(Nd, Al) co-substituted perovskite BaTiO3 (3 Nd on Ba sites and 3 Al on Ti sites per 8 formula units), one quasi-random cell, stress-free, space group P1 / r2SCAN+rVV10 (remark: not checked against measurements) / average Ba bond length 2.799 Å / minimum Ba bond distance d_min 2.698 Å / ECoN(Ba) 11.8 / largest Ba displacement magnitude u_max from ideal positions 0.06 Å / average Nd bond length 2.654 Å / minimum Nd bond distance d_min 2.472 Å